DFT results

* monoclinic HfO2 (P21/c), interstitial Ir, net spin 1 μB at charge +2 and 0 μB at charge +1: HSE06 (remark: such values missed their lab check) relaxation energy (charge +2, from the geometry of charge +1) 0.92 eV, Huang Rhys factor (charge +2, from the geometry of charge +1) 26, effective phonon energy (charge +2, along the +2/+1 configuration coordinate) 29 meV, relaxation energy (charge +1, from the geometry of charge +2) 0.99 eV, Huang Rhys factor (charge +1, from the geometry of charge +2) 27, effective phonon energy (charge +1, along the +2/+1 configuration coordinate) 31 meV